{"formula": "MgNiSc", "sg": "Cmcm, No. 63", "xc": "HISS", "calculated E_gap [eV]": 0.00}
{"formula": "HfTiWSn", "sg": "P4mm", "xc": "DFT-HSE06", "calculated E_gap [eV]": 0.00}
{"formula": "ordered Zr0.5Ti0.5Ta2Mo3", "sg": "C2/m, No. 12", "case": "external pressure of 2.5 GPa", "xc": "DFT-r2SCAN", "calculated E_gap [eV]": 0.00}
{"formula": "ordered Cs0.5K0.25Rb0.25CaSb", "sg": "I4mm, No. 107", "xc": "vdW-DF-cx", "calculated E_gap [eV]": 1.62}